hybrid DFT (HSE06) predicts that NaCaLuH₆ [#174] (-0.8% biaxial strain in the (11-20) plane) (remark: doubtful) has a mean electron effective mass of 1.01 m_e.
DFT (PBEsol) gives CuV2O6 [P-1] (+2% uniaxial strain along [001]) (remark: doubtful) a mean electron effective mass of 3.01 m_e.
DFT (r2SCAN) predicts that Rb₃NbCO₈ [#8] (remark: doubtful) has a mean electron effective mass of 2.38 m_e.
DFT (PBEsol) predicts that Cs₃Tl₂GaO₆ [#12] (+1.5% biaxial strain in the (010) plane, other dimensions held) has a mean electron effective mass of 0.27 m_e.